Simulation summary

We ran r2SCAN meta-GGA on Pb impurity at the Σ5 (210)[001] symmetric tilt grain boundary in face-centered cubic Cu (Γ = 1/0.86 atoms/nm²) (remark: only its sign was checked against measurements) and found that its Rice-Wang change in the work of separation per solute atom (negative if embrittling) (solute at its most stable site on either fracture surface) is -1.50 eV and its change in the work of separation per area (solute at its most stable site on either fracture surface) is -0.28 J/m².

When S at the Σ3 (111)[1-10] symmetric tilt grain boundary in bcc Mo (one solute atom per 0.69 nm²) is calculated with DFT (PBEsol) (remark: only its sign in r2SCAN was checked against measurements), the Rice-Wang change in the work of separation per solute atom (negative if embrittling) (solute at its most stable site on either fracture surface) is -1.82 eV.

We ran RPBE on Rh(Zn) Σ11 (113)/[1-10] symmetric tilt grain boundary, fcc Rh host with Zn at the boundary (Γ = 1/0.84 atoms/nm²) (remark: only its sign in r2SCAN was checked against measurements) and found that its Rice-Wang change in the work of separation per solute atom (negative if embrittling) (solute left where the cleavage finds it) is -0.54 eV.

When the B atom at the [1-100]-axis symmetric tilt grain boundary on the (11-23) plane of hcp Ru (Γ = 1/0.83 atoms/nm²) is calculated with DFT (PBEsol) (remark: only its sign in r2SCAN was checked against measurements), the Rice-Wang change in the work of separation per solute atom (negative if embrittling) (solute left where the cleavage finds it) is 0.25 eV.

When Co impurity at the Σ5 (310)[001] symmetric tilt grain boundary in face-centered cubic Ir (Γ = 1/0.94 atoms/nm²) is calculated with DFT (PBEsol) (remark: only its sign in r2SCAN was checked against measurements), the Rice-Wang change in the work of separation per solute atom (negative if embrittling) (solute at its most stable site on either fracture surface) is -0.37 eV.

When an interstitial N atom at the Ti(0001)/CoSi2(111) coincidence interface with Si termination on the CoSi2 side (one solute per 0.86 nm² of interface, lattice-matched at 7:12 surface cells with a 10.9° twist, mismatch strain of -2.2% and -2.2% taken up by Ti) is calculated with DFT (PBEsol) (remark: the same calculation in r2SCAN missed its lab check; an idealized interface, with no sites tried inside the Ti; the partner has distorted; the fracture surfaces are metastable; the interface was relaxed in a higher electronic state; the conductor would break within itself first), the Rice-Wang change in the work of separation per solute atom (negative if embrittling) (solute on the Ti fracture surface) is 0.31 eV.

When sulfur at the coincidence interface of iridium (111) with silicon-terminated 3C-SiC(111) (area per solute 0.77 nm², supercell with 4:3 surface cells, rotation angle 30°, in-plane strains in SiC of 1.9% and 1.9%) is calculated with DFT (PBEsol) (remark: the same calculation in r2SCAN missed its lab check; an idealized interface, with no sites tried inside the SiC; the conductor would break within itself first; includes a transfer of charge that parted faces wouldn't have), the Rice-Wang change in the work of separation per solute atom (negative if embrittling) (solute on the SiC fracture surface) is -4.00 eV.

We ran RPBE on S solute at the Σ9(221)[1-10] STGB in fcc Ag (Γ = 1/0.76 atoms/nm²) (remark: only its sign in r2SCAN was checked against measurements) and found that its Rice-Wang change in the work of separation per solute atom (negative if embrittling) (solute at its most stable site on either fracture surface) is -0.81 eV.

When interstitial fluorine at the (101) twin boundary in NiSi (MnP structure type) (Γ = 1/1.01 atoms/nm²) is calculated with DFT (PBEsol) (remark: not checked against measurements; the fracture surfaces are metastable), the Rice-Wang change in the work of separation per solute atom (negative if embrittling) (solute at its most stable site on either fracture surface) is -2.72 eV.

We ran DFT (PBEsol) on interstitial carbon impurity at the Σ5 (310)[001] symmetric tilt grain boundary of CsCl-type RuAl (Γ = 1/0.84 atoms/nm²) (remark: not checked against measurements) and found that its Rice-Wang change in the work of separation per solute atom (negative if embrittling) (solute left where the cleavage finds it) is -0.68 eV.

We ran DFT (PBEsol) on S at the Mo(001)/TiN(001) coincidence interface (area per solute 0.79 nm², supercell with 8:9 surface cells, rotation angle 45°, in-plane strains in TiN of -0.7% and -0.7%) (remark: the same calculation in r2SCAN missed its lab check; an idealized interface, with no sites tried inside the TiN) and found that its Rice-Wang change in the work of separation per solute atom (negative if embrittling) (solute on the TiN fracture surface) is 0.84 eV.

When Sb substituting for Si at the Σ9 (221)[1-10] symmetric tilt grain boundary in fluorite CoSi2 (Γ = 1/1.27 atoms/nm²) is calculated with r2SCAN meta-GGA (remark: not checked against measurements), the Rice-Wang change in the work of separation per solute atom (negative if embrittling) (solute left where the cleavage finds it) is -1.46 eV, the change in the work of separation per area (solute left where the cleavage finds it) is -0.18 J/m² and the free-surface segregation energy from a substitutional site in bulk CoSi2 (negative if bound) (solute left where the cleavage finds it) is -2.08 eV.